Crystal	Space group	System	Functional	Remark	Result	experimental value
I-copper tungsten sulfide	-	-	r2SCAN+rVV10	-	volume 21 Å³ per atom	-
monoclinic gallium(III) selenide	-	Ni(Ga) defect	the study of a defect (r2SCAN, along one configuration coordinate)	-	width of the defect's emission band at half its height, at 300 K 0.29 eV; defect's Huang-Rhys factor 13.9	-
LaMgAg	P-62m	-	r2SCAN	-	formation energy -0.3 eV per atom	-
tetragonal AgAu5Al	P4/mmm	-	r2SCAN	-	net magnetic moment 0.0 μB per atom	-
Zr15WO32	P1	-	HSE06	-	theoretical band gap 2.4 eV	-
cubic K3SbTe3	P2_13	-	HSE06	-	theoretical band gap 2.4 eV	-
monoclinic Mn3CoP4	Pm	-	r2SCAN	-	volume 12 Å³ per atom	-
monoclinic Ag8In7WTe8Se8	C2	-	r2SCAN+rVV10	-	bulk modulus 47 GPa	-
ScGe2	Cmcm	(061) surface	r2SCAN	-	surface energy 1.0 J/m²	-
B2 zirconium cobalt(210)	Pm-3m	-	r2SCAN	-	surface energy 2.3 J/m²	-
cubic Y4Pt3	I-43d	-	PBEsol	-	bulk modulus 91 GPa	-
cubic Fe3CuN	Pm-3m	-	r2SCAN	-	volume 11 Å³ per atom	-
Ta3V7Si6	P-62m	(11-20) surface	r2SCAN	-	surface energy 2.7 J/m²	-
MoSi2-type FeAl2	I4/mmm	-	r2SCAN	-	formation energy -0.3 eV per atom	FeAl2 (P-1): formation enthalpy = -81.59 kJ/mol (298 K)
tetragonal Pt3Ge(101)	I4/mcm	-	the study of adsorption in BEEF-vdW (on RPBE's structures)	-	spread of the adsorption energy of CO over BEEF-vdW's ensemble 0.18 eV	-
PbGe(BO3)2	R-3	-	r2SCAN+rVV10	-	shear modulus 62 GPa; Young's modulus 161 GPa	-
tetragonal HgBeSi2N4	I-4	-	r2SCAN	-	bulk modulus 201 GPa	-
orthorhombic Sc2Al3(011)	Fdd2	-	r2SCAN+rVV10	-	surface energy 1.6 J/m²	-
monoclinic Ca2PtN2	C2/m	neutral Va(N) defect	r2SCAN+rVV10	-	change of the net moment by a vacancy 1 μB	-
rhombohedral Pt3Ag2	R-3m	-	r2SCAN	-	energy above competing phases 52 meV/atom; cohesive energy 4.57 eV/atom; states at Fermi level 0.87 per eV per atom	-
triclinic Ca8La8Mn7Fe8ZrO48	P1	-	r2SCAN+U	-	largest atomic moment 3.92 μB; magnetisation 0.77 T; lead of parallel spins over the best other order 6 meV per magnetic atom	-
Li4Cr3Ti3Nb2O16	Cm	-	r2SCAN+U	the magnetic order is undecided	net magnetic moment 0.1 μB per atom	-
tetragonal SrMg3Zn12Te16	I-4m2	-	HSEsol	-	net magnetic moment 0.0 μB per atom	-
monoclinic Fe8PdGa7Te8O48(021)	C2	-	r2SCAN	-	surface energy 1.0 J/m²	-
tetragonal LaRh4Ge6	I-42m	-	r2SCAN with the RPA's correction	-	mean energy of a set of vacancies with the RPA's correction 1.08 eV	-
tetragonal ordered Cd0.75Zn0.25Te	I-42m	Fe(i) defect	the study of a defect (r2SCAN, against HSE06's band edges)	-	defect's formation energy in mid-gap, under the growth that favours it 1.99 eV; interstitial's formation energy in mid-gap, from its element 1.99 eV	-
tetragonal Si2BP	I-42d	start: r²SCAN	G0W0@r2SCAN	-	least direct gap by G0W0 from r2SCAN 1.07 eV; excess of the least direct gap over the band gap by G0W0 from r2SCAN 0.00 eV	-
rhombohedral AgPbBr3	R3c	-	a search for hops corrected in HSE06 (with a learned potential, which alone relaxed some or all structures)	-	migration barrier for Br by vacancies along the easiest path, by HSE06 0.081 eV	-
hexagonal Mg13Ag3(100)	P-6m2	-	r2SCAN	-	surface energy 0.7 J/m²	-
orthorhombic Sc12Ni5Pb	Immm	-	r2SCAN	-	surface energy of the lowest termination of the easiest face 1.19 J/m²	-
tetragonal ZrNi2Si2	I4/mmm	Cl(i) defect	r2SCAN	-	volume that one added Cl atom takes up 22.5 Å³; change of the cell's net moment with one Cl atom added 0.00 μB	-
Sr2YTaO6	P21/c	-	r2SCAN	-	bulk modulus 150 GPa	-